With r2SCAN+rVV10, we obtain for a free-standing (111) film of 5 cation layers cut from cubic (fluorite, Fm-3m) CeO2 (with 3 HCl taken up on each face per 51 Å² cell) (remark: not checked against measurements) a mean bond length of O bound to 3 cations (at the surface) of 2.19 Å, a mean Bader charge of O bound to 3 cations (at the surface) of -1.10 e, a mean bond length of O bound to 4 cations (at the surface) of 2.36 Å, a mean Bader charge of O bound to 4 cations (at the surface) of -1.18 e, a mean bond length of OH bound to 3 cations (at the surface) of 2.43 Å and a mean Bader charge of OH bound to 3 cations (at the surface) of -0.64 e.